Simulation summary

The (100) surface of Y4SiGeS2 (I-4m2) (11.3 Å film) was studied in PBEsol, where its electron work function equals 3.80 eV.

Within LDA, an isolated sheet of SnTeS4 is found to have an ionisation energy of 6.19 eV.